With transition-state theory on r2SCAN+rVV10 (no better than guessing on published processes), we obtain for the initial uptake of bis(ethylcyclopentadienyl)ruthenium after the inhibitor 1-hexyne (100 Pa; a full layer wherever it stays) on uncovered Ru(0001) compared with a SiOCH surrogate, methylated amorphous SiO2 carrying 2.8 Si-bound CH3 and 1.4 OH per nm² (precursor supplied at 10 Pa) (remark: this method missed its lab check on sticking probabilities; first steps on ideal surfaces, not a film's selectivity; one patch of a glass that a learned potential made; the limits are for a further step that takes 1 s or no time; the slab may have a lower form; this approach missed its lab check on selectivity; uptake on Ru(0001) is rough; uptake on SiOCH may be too high) a lower bound on the uptake rate on Ru(0001) relative to that on SiOCH at 150 °C, as log10 of -43.7 and an upper bound of log_10(r_Ru(0001)/r_SiOCH), r = uptake rate, at 150 °C of -39.8.